Calculated properties

## ilmenite FeTiO₃ (space group R3̄), +2.4% equibiaxial strain in (0001)
DFT (PBE) results
calculated energy gap: 0.00 eV

## Mo₂Nb₂CO₃ (space group P3m1)
vdW-DF results
calculated energy gap: 0.00 eV